Crystal; Space group; Method; Result
monoclinic Hf₂Se₃ (hafnium selenide); C2/c, No. 15; DFT (r2SCAN); "reflectance (450 nm) 22 %; reflectance (550 nm) 21 %; reflectance (633 nm) 33 %; reflectance (650 nm) 39 %"
orthorhombic Cs₅F₂O₄Ta; Amm2, No. 38; r2SCAN+rVV10; "field gradient Vzz (Ta) -2.03 ×10²¹ V/m²; field gradient's asymmetry (Ta) 1; quadrupole coupling size (Ta) 156 MHz; highest NQR line (Ta) 29.8 MHz; field gradient Vzz (F) 0.99 ×10²¹ V/m²; field gradient's asymmetry (F) 0.53"
Ca6Ga2N; Fm-3m; DFT (r2SCAN); density 2.75 g/cm³
tetragonal SrYS₂ (strontium yttrium sulfide); P4/mmm, No. 123; DFT (r2SCAN); "electrons per atom (filled shells, Y 4d) 2.1; electrons per atom (filled shells, S 3p) 5.0; band centre from the Fermi level (filled shells, S 3p) -4.84 eV"
Ta4Pt5Zn; P4/mmm; DFT (r2SCAN); "states at Fermi level with spin-orbit coupling 0.37 per eV per atom; cohesive energy with spin-orbit coupling 6.41 eV/atom"
orthorhombic RbCu₂TaSe₄ (rubidium copper tantalum selenide); Ama2, No. 40; hybrid DFT (HSE06); computed band gap 2.59 eV
tetragonal Mg₂Ag₅Sn intermetallic; I4/mmm, No. 139; DFT (r2SCAN); states at the Fermi level 0.28 per eV per atom
tetragonal HfZnGe (hafnium zinc germanide); I4/mmm, No. 139; DFT (r2SCAN); "mean Bader basin volume (Hf) 14.8 Å³; mean Bader basin volume (Zn) 14.1 Å³; mean Bader basin volume (Ge) 21.8 Å³"